{"compound": "amorphous oxide with a metal composition of In:Ga:Zn = 5:1:3", "system": "O atom (neighbours Zn at 1.93 Å (which has 3 O), In at 2.07 Å (4 O), In at 2.10 Å (6 O); 2.83 Å from the defect) at an O vacancy holding one H (charge -1; as H on metal; the missing O was bonded to 3 In and 1 Zn; nearest metals In at 1.9 Å, Zn at 2.3 Å, In at 2.3 Å, In at 2.5 Å and In at 3.7 Å)", "method": "HSE06 on r²SCAN geometries", "remark": "such values missed their lab check; a learned potential made the glass; it may ionize in a larger cell; metals trap two of the electrons, and in HSE06 such forms are almost never as stable as charge +1; the sign means little, as η is near 1", "quadrupole coupling C_Q of ¹⁷O [MHz]": -3.84, "field-gradient asymmetry η": 0.89}
{"compound": "hexagonal LaPt2B", "space_group": "P6222", "system": "r2SCAN structure", "method": "HSE06 + Boltzmann transport with a constant mean free path", "remark": "the same calculation in r2SCAN missed its lab check; a component's sign depends on the scattering that is assumed", "ordinary weak-field Hall coefficient at 295 K (negative if electron-like) (field along a) [×10⁻¹⁰ m³/C]": 0.143, "ordinary weak-field Hall coefficient at 295 K (negative if electron-like) (field along c) [×10⁻¹⁰ m³/C]": -21.4, "ordinary weak-field Hall coefficient at 295 K (negative if electron-like) (averaged over directions) [×10⁻¹⁰ m³/C]": -7.04}
{"compound": "monoclinic IGZO", "space_group": "P2/m", "system": "Vac_In-N_O associate, Ga and Zn ordered in rows, charge +4, C1 symmetry, local vibrational mode: the 2nd highest of 5", "method": "PBEsol at r²SCAN's lattice", "remark": "its lab check passed, but had no case like this; the structure may be metastable in r2SCAN", "harmonic wavenumber [cm-1]": 1251}
{"compound": "amorphous Si2N2O surface terminated with 1.7 NH2, 3.4 OH and 3.4 NH groups per nm²", "system": "reaction O-H* + SiHCl3 → O-SiHCl2* + HCl, 1.18 nm² cell", "method": "HSE06-D3(BJ)//r²SCAN+rVV10", "remark": "r2SCAN+rVV10 missed its lab check on barriers; includes a surface proton's move; its edge-sharing tetrahedra may be unusually reactive; one patch of a glass that a learned potential made; the slab has a lower form", "activation barrier (from the adsorbed state) [eV]": 0.34}